V4Fe5Al [P4/mmm], (110) surface, 6.0 Å film by r2SCAN+rVV10 (remark: doubtful) → density of states within about 0.2 eV of the Fermi energy 0.811 states/eV per atom, spin polarisation in the vicinity of the Fermi level -24.34 %, maximum spin magnetic moment on a single atom 2.661 μB
Sc$_{4}$ZrNi$_{2}$Bi [No. 69] by optB86b-vdW → density of states within about 0.4 eV of the Fermi energy 1.124 states/eV per atom
WPt3 [Pmmn], (100) surface, 4.5 Å film by EAM (force field) → surface energy per unit area 2.0 J m⁻²
NbAsO5 [P4/n], (100) surface, 9.9 Å film by DFT-HSE06 → mean NN distance 1.694 Å, vertical distance between the film's topmost and bottommost nuclei 9.530 Å, shortest interatomic distance 1.600 Å
CuGe$_{2}$P$_{3}$(0 1 0) surface [No. 9], 5.7 Å film by HSEsol (remark: doubtful) → work function φ 5.3 eV
Ta$_{4}$CoAl [No. 124] by DFT-PBEsol → density of states within about 0.4 eV of the Fermi energy 0.855 states/eV per atom, G$_{VRH}$ 98.90 GPa, E$_{Hill}$ 255.2 GPa, second-order elastic constant C$_{11}$ 315.6 GPa, second-order elastic constant C$_{12}$ 165.5 GPa, second-order elastic constant C$_{13}$ 119.1 GPa
Sr$_{2}$SiF$_{8}$(0 0 1) surface [No. 12], 8.7 Å film by sX-LDA → electron affinity (EA) 0.8 eV
MoPd$_{6}$Al [No. 123], aluminum-site tin, 1 in 4 by HSE12s → density of states within about 0.4 eV of the Fermi energy 0.305 states/eV per atom, spin polarisation in the vicinity of the Fermi level 42.96 %, maximum spin magnetic moment on a single atom 1.741 μB
Sc3C2 [R-3c] by optB88-vdW → density of states within about 0.4 eV of the Fermi energy 0.675 states/eV per atom
Li2Cu2TiS4 [I-42m], neutral S vacancy, 36-atom cell, from the pure elements by DFT-r2SCAN → ΔE$_{f}$ 4.1 eV
A15 V$_{3}$Al, aluminum-site arsenic, 1 in 8 by DFT-r2SCAN → density of states within about 0.4 eV of the Fermi energy 1.198 states/eV per atom, spin polarisation in the vicinity of the Fermi level -15.36 %, M$_{tot}$ per cell 12.06 μB, maximum spin magnetic moment on a single atom 0.441 μB
Cu$_{7}$Zn$_{2}$ [No. 189] by MACE-MPA-0 (machine-learned potential) → compression modulus 121 GPa
AlGaS2I2 [Pc] by rev-vdW-DF2 → calculated VBM–CBM gap 1.2 eV
Sr2CuGaO3S [P4/nmm] by MACE-MPA-0+D3(BJ) (machine-learned potential) → E$_{form}$ -2.2 eV per atom
Fe$_{2}$CoPd$_{3}$(1 1 0) surface [No. 123], 7.5 Å film by vdW-DF-C09 → work function φ 4.6 eV
KLaTi$_{2}$O$_{6}$ [No. 12], oxygen-site nitrogen (4-fold site), 1 in 18 by DD-r2SCANH (remark: doubtful) → calculated largest energy gap near the Fermi level 4.123 eV
Mg2Ir3Sb [P-3m1] by rev-vdW-DF2 (remark: doubtful: the average over energy may be far from the value at the Fermi level itself, and can even change the other way) → density of states within about 0.2 eV of the Fermi energy 0.490 states/eV per atom
AgLiCdSiSe$_{4}$ [No. 82] by RS-DDH → median energy of optical transitions 6.310 eV
Ti2MoS6, sheet by WC (remark: doubtful: the average over energy may be far from the value at the Fermi level itself, and can even change the other way) → density of states within about 0.4 eV of the Fermi energy 0.622 states/eV per atom
YPt$_{2}$Al [No. 166] by DFT-HSE06 → calculated VBM–CBM gap 0.0 eV
CaScPt$_{2}$Al [No. 119] by r2SCAN+SOC → mean atomic volume 20 Å³ per atom
Nb$_{4}$O$_{5}$ [No. 137], oxygen-site nitrogen (site 1 of 2), 5% N by DFT-r2SCAN → density of states within about 0.4 eV of the Fermi energy 0.327 states/eV per atom
Sc3Zr5N8 [R-3m], neutral Zr vacancy (site 2 of 3), 32-atom cell by DFT-PBEsol → density of states within about 0.4 eV of the Fermi energy 0.213 states/eV per atom
SrZnGa$_{2}$Sn(1 0 0) surface [No. 44], 4.5 Å film by DFT-r2SCAN → work function φ 3.9 eV
Al$_{4}$N$_{2}$PAs [No. 156], arsenic-site silicon, 1 in 4 by r2SCAN+SOC → substitutional energy 1.5 eV
Ba$_{3}$FeSb$_{2}$O$_{6}$(10$\bar{1}$0) surface [No. 164], 5.0 Å film by PBEsol+DMFT (remark: not the ground state) → calculated VBM–CBM gap 0.0 eV
SrCu$_{2}$SnSb$_{2}$ [No. 164] by vdW-DF-cx → density of states within about 0.4 eV of the Fermi energy 0.197 states/eV per atom
Fe$_{5}$Co$_{4}$(1 1 0) surface [No. 139], 11.9 Å film by PBEsol+DMFT → maximum long-time d-shell magnetic moment in the paramagnetic phase 2.598 μB, largest instantaneous d-shell magnetic moment 2.797 μB
Sn3Ge7Si2 [P3m1], neutral Ge-on-Sn antisite (next to 1 Si and 3 Sn), 36-atom cell, from the pure elements by DFT-HSE06 (remark: doubtful: it includes the strain energy of another functional's geometry) → ΔE$_{f}$ -0.5 eV
Hf$_{6}$CN [No. 163] by HSE03 → density of states within about 0.4 eV of the Fermi energy 0.578 states/eV per atom
Sb$_{4}$Sc$_{3}$BiSe$_{6}$Te$_{6}$ [No. 6] by rev-vdW-DF2 → E$_{form}$ -0.7 eV per atom
Mg$_{2}$Sn$_{2}$PAs$_{3}$ [No. 5], phosphorus-site nitrogen, 1 in 4 by DFT-PBEsol → calculated largest energy gap near the Fermi level 0.386 eV, calculated energy separation between the highest filled and lowest empty states 0.386 eV